First-principles data

crystal  space group  system  theory  remark  result
Ni (nickel)  -  slab model of the (0001) surface, thickness of about 12 Å, with substitution of the outermost Ni by Cu  GGA-PBEsol  -  density of states N(E) averaged over approximately EF ± 0.2 eV 1.419 states/eV per atom; spin polarisation in the vicinity of the Fermi level -71.98 %; maximum local spin moment 0.623 μB
IrO2  P42/mnm  (001) surface, 7.9 Å film  r²SCAN  -  density of states N(E) averaged over approximately EF ± 0.2 eV 0.733 states/eV per atom
ReSb4  P-1  -  optB88-vdW  -  density of states N(E) averaged over approximately EF ± 0.2 eV 0.332 states/eV per atom
Sn4P3  R-3m  (10-11) surface, 10.4 Å film  GGA-PBE  -  density of states N(E) averaged over approximately EF ± 0.2 eV 0.375 states/eV per atom
NiSi2 (nickel disilicide)  Fm-3m  (110) facet, film thickness 15.2 Å  GGA-PBE  -  density of states N(E) averaged over approximately EF ± 0.2 eV 0.282 states/eV per atom
In (indium)  -  slab model of the (111) surface, thickness of about 8 Å, with substitution of the outermost In by Nb  GGA-PBE  doubtful  density of states N(E) averaged over approximately EF ± 0.2 eV 1.422 states/eV per atom
FeCoN (100)  Pmn21  film thickness 5.6 Å  GGA-PBE  -  density of states N(E) averaged over approximately EF ± 0.2 eV 1.092 states/eV per atom; spin polarisation in the vicinity of the Fermi level -39.90 %; maximum local spin moment 2.331 μB
WMoSi4  Cmmm  (010) surface, 11.7 Å film  GGA-PBEsol  -  density of states N(E) averaged over approximately EF ± 0.2 eV 0.404 states/eV per atom